CrNi2Ag [P4/mmm, no. 123], at 5 GPa / MACE-MPA-0 (machine-learned potential) / volume: 12.6 Å³/atom
MgCu2GeTeSe3 [Cm, no. 8] / DFT-HSE06 / volume: 24.3 Å³/atom
ordered CdSe0.5Te0.5 [I-42d, no. 122] / PET-OMat-S+D3(BJ) (machine-learned potential) / volume: 31.6 Å³/atom
YInOSe2 [P4/nmm] / AM05 / volume: 20.8 Å³/atom